DFT results

formula & space group & system & theory & remark & result \\
\hline
HfSe2Te6Zr3 & P2/m & under biaxial strain of +2.4% in the (010) plane, other dimensions fixed & rev-vdW-DF2 & - & electronic DOS in a window of about ±0.4 eV centered on the Fermi energy 0.292 states/eV per atom; E(ε) − E(0) 6.342 meV atom⁻¹; mean in-plane normal stress in the tension-positive convention 1.355 GPa \\
RbSc2Se4Tl & P-6m2 & - & WC & - & electron effective mass 0.79 m_e \\
GeHfSe8Sn2 & P-1 & keeping the HfZrSn2Se8 lattice & r2SCAN+D3(BJ) & doubtful: the average over energy may be far from the value at the Fermi level itself, and can even change the other way & electronic DOS in a window of about ±0.4 eV centered on the Fermi energy 0.356 states/eV per atom \\
EuPd2Si2 & P4/nmm & - & r2SCAN & - & enthalpy of formation -0.83 eV atom⁻¹ \\
FeIO6Rb & P312 & P = 5 GPa & r2SCAN & - & atomic volume 14.3 A^3/atom \\
Ti3Pd5 & P4/mmm & at 15 GPa & MEAM (force field) & - & atomic volume 14.1 A^3/atom \\
F2O6ScSe2Y & Pm & - & TASK & doubtful & electron effective mass 1.97 m_e \\
Ca3O7V2 & I4/mmm & - & SOGGA11 & doubtful: it includes the strain energy of another functional's geometry & enthalpy of formation -2.32 eV atom⁻¹ \\